Calculated properties

r2SCAN+U+rVV10 gives vanadium oxydibromide (space group C2/c) a maximum atomic magnetic moment μ_max of 0.77 Bohr magnetons, a net magnetization of 0.12 T and a ferromagnetic stabilization energy relative to the lowest competing magnetic order of 1 meV per magnetic atom.

r2SCAN+rVV10 predicts that PbMgMn₂O₆ (space group R3̄) has a maximum atomic magnetic moment μ_max of 2.49 Bohr magnetons, a net magnetization of 0.00 T and a ferromagnetic stabilization energy relative to the lowest competing magnetic order of -5 meV per magnetic atom.